Computed values

- Ni₃Hf₂Sc in P4/mmm: r2SCAN resistivity × MFP, worst axis 25.2 ×10⁻¹⁶ Ω m²
- ZrTiCo in P4/nmm: r2SCAN resistivity × MFP, worst axis 14.2 ×10⁻¹⁶ Ω m²
- Al₂Au₄Ca in I4/mmm: r2SCAN resistivity × MFP, worst axis 18.7 ×10⁻¹⁶ Ω m²
- RhRu₅Y₆ in Immm: r2SCAN resistivity × MFP, worst axis 12.4 ×10⁻¹⁶ Ω m²
- Ag3(AsO4)2 in P-1: r2SCAN resistivity × MFP, worst axis 270 ×10⁻¹⁶ Ω m², degree of transport spin polarisation -100 %
- Al₂Fe₅W in I4/mmm: r2SCAN resistivity × MFP, worst axis 25.0 ×10⁻¹⁶ Ω m²
- In₂Bi₂Se₅ in P3̄m1: r2SCAN+rVV10 resistivity × MFP, worst axis 173 ×10⁻¹⁶ Ω m²
- Al₃Pd₂Eu in P6/mmm: r2SCAN resistivity × MFP, worst axis 18.5 ×10⁻¹⁶ Ω m², degree of transport spin polarisation -32 %
- Ba2Au6SnSi in R-3m: r2SCAN resistivity × MFP, worst axis 21.6 ×10⁻¹⁶ Ω m²
- Ga₂Sc₅ in Ibam: r2SCAN resistivity × MFP, worst axis 33.5 ×10⁻¹⁶ Ω m², degree of transport spin polarisation -2 %
- SnZn₂La₈ in C2/m: r2SCAN resistivity × MFP, worst axis 35.4 ×10⁻¹⁶ Ω m²
- ScMg2Pt3 in P4/mmm: r2SCAN resistivity × MFP, worst axis 21.2 ×10⁻¹⁶ Ω m²
- Zn₅Mg in Cmmm: r2SCAN resistivity × MFP, worst axis 9.50 ×10⁻¹⁶ Ω m²
- FeNi3Rh in P1: r2SCAN resistivity × MFP, worst axis 12.4 ×10⁻¹⁶ Ω m², degree of transport spin polarisation 55 %
- hexagonal Mn₂P: r2SCAN resistivity × MFP, worst axis 23.0 ×10⁻¹⁶ Ω m², degree of transport spin polarisation -1 %
- CoFeGeSi in P2₁: r2SCAN resistivity × MFP, worst axis 39.1 ×10⁻¹⁶ Ω m², degree of transport spin polarisation 55 %
- Pd₂Sc₅ in Cccm: r2SCAN resistivity × MFP, worst axis 36.2 ×10⁻¹⁶ Ω m²
- Sn₄Pd₃MgSr₂ in P4̄m2: r2SCAN resistivity × MFP, worst axis 25.0 ×10⁻¹⁶ Ω m²
- Au₂Pd₅Mg in Pbam: r2SCAN resistivity × MFP, worst axis 15.5 ×10⁻¹⁶ Ω m²
- Sn₃Cu₂ in P6₃/mmc: r2SCAN resistivity × MFP, worst axis 11.1 ×10⁻¹⁶ Ω m²
- Au₂Pd₂Sr₃Si₄ in Immm: r2SCAN resistivity × MFP, worst axis 49.3 ×10⁻¹⁶ Ω m²
- LaCuSi in I41md: r2SCAN resistivity × MFP, worst axis 29.3 ×10⁻¹⁶ Ω m²
- Ag₅Ni₂La₄ in P2/m: r2SCAN resistivity × MFP, worst axis 24.5 ×10⁻¹⁶ Ω m²
- Fe5Co2Ni3 in C2/m: r2SCAN resistivity × MFP, worst axis 12.3 ×10⁻¹⁶ Ω m², degree of transport spin polarisation 86 %